First-principles data

With r2SCAN molecular dynamics, we obtain for the recoil ejection of H2O from the surface of hydroxylated monoclinic HfO2(-111), with 2.3 terminal OH, 2.3 bridging OH and 2.3 H2O per nm² (1.59 eV center-of-mass recoil of H2O along the outward normal, with its O atom 0.25 Å below the highest atom and 1 O-Hf bond to the substrate, cell area 1.31 nm², T = 0 K, one trajectory) (remark: may be off, as the trajectory didn't conserve energy well) a pull-back force on H2O at 13.3 fs of 1.05 eV/Å, a pull-back force on H2O at 29.8 fs of 0.59 eV/Å, a pull-back force on H2O at 49.3 fs of 0.38 eV/Å, a pull-back force on H2O at 71.8 fs of 0.22 eV/Å and a pull-back force on H2O at 100.3 fs of 0.09 eV/Å.

Calculations on an O atom (in CO2; bonded to C, and to Si of the surface) of reacted CO2 (inserted into a surface Si-Si bond) on NH2/H-terminated Si(100)-(2×1) (one of each per dimer, all NH2 on the same side of the dimer row) (coverage 0.85 × 10¹⁴ cm⁻²) with HSE06 ΔSCF on r2SCAN+rVV10 geometries (remark: not checked against measurements; other products may be lower) yield a chemical shift ΔEb of the oxygen 1s binding energy relative to oxygen bonded to carbon in CO2 vapour of -5.21 eV.